Simulation summary

| formula | symmetry | case | theory | result |
|---|---|---|---|---|
| Ca2LaTaO6 | R-3 | at 5 GPa | r²SCAN | lowest optical phonon at the zone centre (negative if imaginary) 109.6 cm⁻¹; mean electronic relative permittivity 4.088; long-wavelength refractive index (mean over directions) 2.022; birefringence (extraordinary less ordinary index) -0.020 |
| La6Al2O | #225 | under uniaxial strain of -0.75% in the [110] direction | HISS | density of states within about 0.2 eV of the Fermi level 0.712 states/eV per atom; energy relative to the unstrained cell 0.352 meV/atom; uniaxial stress, positive in tension -0.538 GPa |